| formula | space group | system | method | remark | result | expt. |
|---|---|---|---|---|---|---|
| MgZnSi2N4 | P2_1, No. 4 | N-site C (site 4 of 4), with 12.5% carbon | PBE0@PBE | - | calculated widest band gap in the vicinity of the Fermi level 2.455 eV; calculated energy separation between the highest filled and lowest empty states 2.220 eV; net spin magnetisation per cell 1 μB; highest spin magnetic moment among all atomic sites 0.204 μB | - |
| HfVO4(001) surface | P2_1/c, No. 14 | 10.2 Å thick layer | DFT-r2SCAN | doubtful: it includes the strain energy of another functional's geometry | E_surf 1.09 J/m² | - |
| CsCl-type LiAg | Pm-3m | (110) surface, 11.2 Å film | revPBE | - | work function 3.41 eV | - |
| zinc-blende BP | F-43m, No. 216 | - | PET-OMAD-S (machine-learned potential) | - | heat of formation -0.44 eV per atom | formation enthalpy -115.5 kJ/mol (cubic, 298 K) |
| TiSiN2O | Cc | - | DFT-PBEsol | - | G_Hill 44.22 GPa; Young's modulus E in the Hill approximation 116.7 GPa; VRH Poisson's ratio 0.319; vL (polycrystal) 7.683 km/s; polycrystalline transverse sound velocity 3.958 km/s; Debye temperature ΘD from the average sound velocity 546.0 K | - |
| scotlandite (PbSO3) | - | (010)-oriented surface, 10.6 Å thick layer | RPBE | doubtful: it includes the strain energy of another functional's geometry | E_surf 0.30 J/m² | - |
| CoPd(11-20) surface | R-3m, No. 166 | 5.4 Å thick layer | DFT-PBE | - | work function 4.51 eV | - |
| D022-TiGa3(100) surface | - | 3.8 Å thick layer | DFT-PBEsol | doubtful | DOS within ~0.2 eV of EF 0.710 states/eV per atom | - |
| Sc2AlN3 | P2_1/m, No. 11 | Al-site Zn, 1-in-4 replacement | DFT-HSE06 | - | calculated widest band gap in the vicinity of the Fermi level 1.476 eV; calculated energy separation between the highest filled and lowest empty states 0.000 eV | - |
| In2SeS | R3m | sheet, 3 layers | HSE06@PBE | doubtful | VBM depth below vacuum 6.37 eV | - |
| PbBi | P4/mmm, No. 123 | - | DFT-PBE | - | lattice constant a 3.533 Å; unit-cell parameter c 5.172 Å; density 10.70 g/cm3; average nearest-neighbour interatomic distance 3.533 Å; minimum interatomic distance 3.533 Å | - |
| VTaNbC3 | P3m1 | Hf substituting for Nb, 1 in 4 | DFT-PBEsol | doubtful: the cells may differ in a second way, such as a distortion that only some of them made, so their differences needn't come from the stated change | DOS within ~0.4 eV of EF 0.364 states/eV per atom | - |
| PtPdSe2S2 | Pc, No. 7 | two-dimensional (2D) nanosheet, 1-layer | HSE06@PBE | - | calculated bandgap 2.21 eV | - |
| GeSc2SeS3 | Imm2 | - | DFT-PBE | - | S–neighbour distance averaged over the 4 closest atoms 2.665 Å | - |
| Ti2TaNbSi8 | Cm, No. 8 | neutral antisite Nb on the Ti sublattice, supercell of 24 atoms | vdW-DF2 | - | DOS within ~0.4 eV of EF 0.407 states/eV per atom | - |
| WMoTe4 | C2/m | sheet, 2 layers | PBE0@PBE | - | calculated bandgap 2.05 eV | - |
| MgCd3Zn4O8 | P3m1 | neutral Zn vacancy (site 1 of 2), 32-atom cell | DFT-PBEsol | doubtful: the moment doesn't fit the electron count, so bands are partly filled on this k-mesh | net spin magnetisation per cell 1.81 μB; highest spin magnetic moment among all atomic sites 0.312 μB | - |
| GeSc2S4 | I-4m2, No. 119 | - | PET-OMAD-S (machine-learned potential) | - | volume 19.9 Å3/atom | - |
| TaS2 | R-3m, No. 166 | two-dimensional (2D) nanosheet, number of layers: 3 | PBE+D3(BJ) | - | average nearest-neighbour interatomic distance 2.467 Å; thickness excluding van der Waals radii 15.01 Å; mean interlayer spacing ⟨d⟩ 5.957 Å | - |
| MgCdSeS | Cm | - | PBE+D3(BJ) | - | harmonic mean of the directional hole effective masses 0.447 mₑ | - |
| Cd2ZnCl6 | C2/m, No. 12 | two-dimensional (2D) nanosheet, 1-layer | PBE+D3(BJ) | - | average nearest-neighbour interatomic distance 2.552 Å; thickness excluding van der Waals radii 2.985 Å; lattice constant a 3.744 Å; lattice parameter b 19.55 Å | - |
| Bi2Sb2SeSTe4 | Cm | - | DFT-r2SCAN | - | heat of formation -0.24 eV per atom | - |
| InGaBi2 | - | (001)-oriented film, ca. 15 Å thick, outermost bismuth exchanged for antimony | DFT-r2SCAN | doubtful | DOS within ~0.2 eV of EF 0.338 states/eV per atom | - |
| BaSbBr(010) surface | Fdd2, No. 43 | 10.2 Å thick layer | PW91 | - | E_surf 0.28 J/m² | - |